Simulation summary

HgZnS2 (P63mc) by PBE+D3(BJ) -> Debye temperature ΘD from the average sound velocity 217.1 K
orthorhombic Co3Au3Sn2 (Amm2, #38), ε_[100] = -1%, uniaxial by DFT (PBEsol) -> longest Sn–X distance (X = first-shell neighbor) 2.905 Å
hexagonal LuFe6Ge3Si3 (P-6m2, #187), +2.4% uniaxial deformation along [0001], cell otherwise fixed by MS2 -> density of states N(E) averaged over approximately EF ± 0.4 eV 0.501 states/eV per atom, spin polarization P close to the Fermi level -26.07 %, largest local magnetic moment (spin contribution) 1.501 μ_B
rhombohedral TiBiRu2O6 (R3, #146), (11-20) biaxial strain, ε = +3% by DFT (PBEsol) -> c-axis lattice parameter 15.60 Å, ρ_calc 7.874 g/cc, avg. NN distance rNN 2.011 Å, shortest center-to-vertex distance in the Bi coordination polyhedron 2.194 Å, longest Bi–X distance (X = first-shell neighbor) 2.291 Å, out-of-plane strain normal to (11-20) -4.344 %
hexagonal Pb5HgS6 (P-6m2, #187) by DFT (LDA) -> cell volume per atom 28.9 Å^3/atom
orthorhombic W2TiVSe8 (Cmm2, #35) by PET-OMAD-S (machine-learned potential) (remark: without LO-TO splitting) -> maximum zone-center phonon frequency (no LO-TO splitting) 338 cm^-1
rhombohedral ordered In0.4Ga0.6P (R3m, #160), at 6 GPa by DFT (PBEsol) -> lattice parameter a 3.874 Å, c-axis lattice parameter 47.83 Å, ρ_calc 4.759 g/cc, avg. NN distance rNN 2.350 Å, shortest center-to-vertex distance in the In coordination polyhedron 2.436 Å, longest In–X distance (X = first-shell neighbor) 2.481 Å
Sr2RuSnO6 (I4/m), -0.8% uniaxial strain along [001] by DFT (PBEsol) -> net spin moment 0.20 μB per atom
orthorhombic InGaAl4P6 (C222, #21), ε_[010] = +0.75%, uniaxial by GFN1-xTB (tight binding) -> cell volume per atom 22.4 Å^3/atom
monoclinic Ge5Si9 (C2, #5), (001) biaxial strain, ε = -0.8% by DFT (PBEsol) -> computed minimum direct band gap 0.930 eV
tetragonal ordered SrHf0.5Ti0.5O3 (P4/mcc, #124) by rSCAN (remark: doubtful) -> me* 0.90 m_0
ScAl3O6 (P-3m1) by DFT (PBEsol) -> computed minimum direct band gap 4.203 eV
trigonal Na2SO (P31m, #157), under biaxial strain of +2% in the (0001) plane, other dimensions fixed by DFT (PBE) -> E_strain 2.813 meV per atom, mean in-plane normal stress in the tension-positive convention 1.329 GPa
cubic RuCu2Al (F-43m, #216) by SevenNet-0 (machine-learned potential) -> wavenumber of the lowest-lying optical phonon at the Brillouin zone centre (negative if imaginary) 150.7 cm^-1
GeBi2SeTe3, 2D sheet by rev-vdW-DF2 (remark: doubtful) -> ionization energy 6.01 eV
orthorhombic ordered Mg0.5Zn0.5O (Pmn21, #31), ε_[010] = -3%, uniaxial by revPBE+D3 -> E_strain 2.939 meV per atom, uniaxial stress σ (positive in tension) -2.485 GPa